DFT results

| Crystal | Symmetry | System | Method | Remark | Surface energy σ [J/m²] | observed |
|---|---|---|---|---|---|---|
| FeSi-type PtGa(001) surface | - | 7.5 Å film | r2SCAN meta-GGA | doubtful: it includes the strain energy of another functional's geometry | 1.12 | - |
| Ni₂Ga₃(0001) surface | P3̄m1, no. 164 | 9.8 Å film | DFT (PBEsol) | doubtful: it includes the strain energy of another functional's geometry | 1.60 | - |
| diaspore (HAlO₂) | Pnma, no. 62 | (010)-oriented surface, 7.1 Å film | TPSS | doubtful: it includes the strain energy of another functional's geometry | 1.75 | HAlO2 (boehmite, Cmcm): mean surface energy = 0.5 J/m² (surface enthalpy) |
| HfZr₂S₆(0001) surface | P3̄m1, no. 164 | 8.7 Å film | DFT (PBEsol) | - | 0.76 | - |